Task: estimate the r2SCAN molecular dynamics result for the recoil ejection of GaF from the surface of rearranged form of bare β-Ga2O3(010), then modified (O replaced by 2 F: 0.7 per nm²) (kick along the outward normal to the group GaF as a whole with ligands that it shared with its neighbours, which has 3 Ga-O and 1 F-Ga bonds to the surface and whose Ga lies 0.53 Å below the highest atom, 1.37 nm² cell at 0 K, one trajectory after a recoil of 16.23 eV).
Answer: magnetic moment within the GaF's atomic spheres (at 9.01 fs) 0.00 μB, magnetic moment within the GaF's atomic spheres (at 19.04 fs) 0.00 μB, magnetic moment within the GaF's atomic spheres (at 29.08 fs) 0.17 μB, magnetic moment within the GaF's atomic spheres (at 41.99 fs) 0.34 μB, magnetic moment within the GaF's atomic spheres (at 55.82 fs) 0.42 μB and magnetic moment within the GaF's atomic spheres (at 71.67 fs) 0.36 μB